With at 0 K, r2SCAN, we obtain for Y₃CuGeSe₇ (P6₃, hexagonal) a largest linear electro-optic coefficient at constant strain of 0.37 pm/V, a clamped (n³r/ε)_max with ε along the field of 0.54 pm/V and a largest product of refractive index cubed and clamped Pockels coefficient of 8.9 pm/V.
With PBE0, we obtain for ordered Ba₀.₂₅Sr₀.₇₅O (Pm3̄m, cubic) a low-frequency dielectric constant of 29.9.
Calculations on YZr₄N₅ (I4/m, tetragonal) (start: r²SCAN) with G0W0 from r2SCAN yield a G0W0 electron lifetime at 2 eV of 6.3 fs, an electron λ_inel (2 eV, G₀W₀) of 4.08 nm, a G0W0 hole lifetime at 2 eV of 5.9 fs, a hole λ_inel (2 eV, G₀W₀) of 4.8 nm and an electron λ_inel (5 eV, G₀W₀) of 0.8 nm.
Calculations on hexagonal Li2O2 (P63/mmc) with r2SCAN's bands fitted to HSE06's (with spin-orbit coupling) yield a HSE06+SOC band gap of the bands used (negative for band overlap) of 4.44 eV.
With r²SCAN, we obtain for D022 NbNi₃ (112) (no spin) a surface energy γ of 2.41 J/m2.
Calculations on AcGaO₃ (Pm3̄m, cubic) with r²SCAN yield a theoretical electronic band gap of 3.84 eV.
Calculations on zircon-type YAsO₄ (I4₁/amd, tetragonal) with r2SCAN+rVV10 yield a shear modulus μ of 60 GPa and a modulus of elasticity of 159 GPa.
Calculations on GeTe (Pnma, orthorhombic) with r2SCAN+D4 with the gap of HSE06 (remark: the shortest wavelength that was tried) yield a short-wavelength limit of anomalous group-velocity dispersion in a waveguide of 2156 nm.
With r²SCAN, we obtain for tetragonal Zn₂TiO₄ (001) a surface energy γ of 1.07 J/m2.
With HSE06, we obtain for Mg₂CdTe₃ (Cc, monoclinic) a lattice thermal conductivity κa at room temperature (Boltzmann transport, HSE06 hybrid functional) of 5.45 W/(m·K), a lattice thermal conductivity κb at room temperature from HSE06 BTE calculations of 5.09 W/(m·K), a phonon thermal conductivity along c at room temperature from Boltzmann transport calculations with the HSE06 hybrid functional of 5.64 W/(m·K), a phonon mean free path at which the normalized cumulative κL reaches 0.5 (BTE with HSE06, T = 300 K) of 185.8 nm, an average isotopically pure lattice thermal conductivity at room temperature (BTE, HSE06) of 5.41 W/(m·K) and a four-phonon scattering rate normalized to the total rate for heat-carrying phonons at room temperature (BTE at the HSE06 level) of 16.0 %.
With r²SCAN, we obtain for Sc₅Pt₄Hg (P4/mmm, tetragonal) a volume per atom of 18.4 Å3/atom.
With r²SCAN, we obtain for CsSmCdS₃ (Cmcm, orthorhombic) a shear modulus μ of 17 GPa and a modulus of elasticity of 42 GPa.
Experimentally, GaAs (phase not stated) has a band gap of 1.4 eV (cesiated surface). With G0W0 with spin-orbit coupling, we obtain for wurtzite GaAs a theoretical electronic band gap of 1.44 eV.
With anisotropic Eliashberg theory in r2SCAN, we obtain for LiPd₃In₄ (Im3̄m, cubic) a Tc within anisotropic Migdal-Eliashberg theory at the r2SCAN level of 0.8 K.
With r²SCAN, we obtain for Mg₂Si₂As₃P (101) (C2, monoclinic) a surface energy γ of 0.79 J/m2.
With an independent-particle absorption spectrum (r2SCAN+rVV10, shifted to HSE06's gap), we obtain for AgMg₂AlTe₄ (I4̄2m, tetragonal) a theoretical offset of the absorption edge above Eg of 0.11 eV, an optical birefringence at 589 nm of 0.047 and a real part of the complex refractive index at 589 nm of 2.67.